First-principles data

| Formula | Space group | Case | Functional | Cleaving energy [J/m²] |
|---|---|---|---|---|
| alpha-PbO | P4/nmm | sheet, 2 layers | DFT (LDA) | 0.3 |
| MoWS4 | Pm | free-standing 2D crystal, 2 monolayers | MACE-MPA-0+D3(BJ) (machine-learned potential) | 0.5 |
| 3R-MoSe2 | - | free-standing 2D crystal, 5 monolayers | PBE+D3(BJ) | 0.6 |
| NiClI | R3m | free-standing 2D crystal, 3 monolayers | optB88-vdW | 0.4 |
| BiSbSe3 | R3m | free-standing 2D crystal, layer count 1 | PET-OMat-S+D3(BJ) (machine-learned potential) | 0.4 |
| GeAsSe | Pnna | free-standing 2D crystal, layer count 1 | PET-OMAD-S+D3(BJ) (machine-learned potential) | 0.6 |
| tetragonal SnO | - | free-standing 2D crystal, 2 monolayers | DFT (LDA) | 0.6 |
| TiPBr | P3m1 | free-standing 2D crystal, layer count 1 | r2SCAN+D3(BJ)-ATM | 0.3 |